| Formula | Space group | Case | Functional | Remark | Surface energy per unit area [J m⁻²] |
|---|---|---|---|---|---|
| Ru2TaTi(110) surface | P4/mmm, tetragonal | 4.3 Å thick layer | PET-OMat-S (machine-learned potential) | - | 2.20 |
| ScCo2Si2 | I4/mmm | (100) surface, 7.5 Å film | DFT-PBEsol | - | 2.55 |
| CdHgTe2 | R3m | (11-20) surface, 9.4 Å film | DFT-PBE | - | 0.15 |
| orthorhombic ZnSb | Pbca | (001) surface, 12.3 Å film | MACE-MPA-0 (machine-learned potential) | - | 0.31 |
| ordered In0.5Ga0.5S(100) surface | Pmn2_1, orthorhombic | 3.8 Å thick layer | DFT-PBE | doubtful: it includes the strain energy of another functional's geometry | 0.14 |
| MgSiN2 | R3m | (11-20) surface, 7.7 Å film | PBE+D3(BJ) | doubtful: it includes the strain energy of another functional's geometry | 1.37 |
| GeSSnTe(11-20) surface | R3m, rhombohedral | 4.2 Å thick layer | DFT (LDA) | doubtful: it includes the strain energy of another functional's geometry | 0.32 |
| AuCuSn2(11-20) surface | P-3m1, trigonal | 8.5 Å thick layer | DFT-PBE | doubtful: it includes the strain energy of another functional's geometry | 0.65 |
| silver copper sulfide (AgCuS) | Cmcm, orthorhombic | (010) slab, 6.7 Å thick layer | DFT-r2SCAN | - | 0.41 |
| ordered PbSe0.5S0.5(110) surface | P4/mmm, tetragonal | 6.1 Å thick layer | DFT-PBEsol | doubtful: it includes the strain energy of another functional's geometry | 0.17 |
| aluminum antimonide (AlSb) | - | (110) slab, 4.4 Å thick layer | DFT (LDA) | doubtful: it includes the strain energy of another functional's geometry | 0.61 |
| antifluorite K2O | Fm-3m | (110) surface, 4.5 Å film | DFT-r2SCAN | - | 0.33 |